r²SCAN gives neutral interstitial Ga (Ga$_{\mathrm{i}}$) in Ba$_{8}$Ga$_{2}$Zn in P$\bar{1}$ (periodic cell with 33 atoms) a maximum displacement of a host atom from its unrelaxed position of 0.633 Å.
r²SCAN predicts that KNa$_{2}$NiO$_{2}$ in I4/mmm (remark: doubtful: the run may have ended in a false, metastable or unconverged electronic or spin state) has a density of states within about 0.4 eV of the Fermi energy of 0.452 states/eV per atom, a DOS spin polarization near E$_{F}$ of -100 % and a maximum atom-resolved spin moment of 0.770 μ_B.
BEEF-vdW gives TaWSiC3 in Cm a density of states within about 0.4 eV of the Fermi energy of 0.396 states/eV per atom.
r²SCAN gives CdPb$_{2}$Se$_{4}$Sn in P2/m a cell parameter a of 7.353 Å, a b-axis lattice constant of 4.254 Å and a unit-cell parameter c of 7.393 Å.
SG4 predicts that P incorporated on the Sb sublattice (P$_{\mathrm{Sb}}$) (site 1 of 7) in AsGaIn$_{7}$Sb$_{7}$ in Cm (on 1 of 21 sublattice sites) (remark: doubtful: it includes the strain energy of another functional's geometry) has a ΔE$_{sub}$ of -0.16 eV.
r²SCAN+rVV10 predicts that the (010) surface of FePdSb4 in P21/c (6.4 Å film) (remark: doubtful: the cells may differ in a second way, such as a distortion that only some of them made, so their differences needn't come from the stated change) has a surface formation energy of 0.90 J m⁻².
rVV10+SOC gives a freestanding sheet of INpO in P4/nmm (2-layer-thick film) a net spin moment of 1.24 μB per atom.
r²SCAN+D3(BJ)-ATM predicts that Ga substituting for In (site 2 of 3) in In5Se6 in C2/m (1 in 15) has a density of states within about 0.4 eV of the Fermi energy of 0.234 states/eV per atom.